First-principles data

PBE+D3(BJ) predicts that trigonal BiSbCl₃I₃ (P3) has an elastic modulus C13 of 3.15 GPa, an elastic modulus C33 of 14.44 GPa, an elastic modulus C44 of 3.20 GPa and a Hill-averaged Poisson ratio of 0.269.
HSE06@PBE predicts that tetragonal Ba₂CaMoO₆ (I4/m) has a computed minimum direct band gap of 4.118 eV.